[SevenNet-l3i5 (machine-learned potential)] C3Si in P3m1, As substituting for Si, 1 in 9: ΔE_sub = 1.90 eV
[DFT (PBE)] GeSb₂Se₂Te₂ in R3̄m, (0001) face, 13.0 Å film (remark: doubtful: it includes the strain energy of another functional's geometry): surface energy = 0.17 J/m²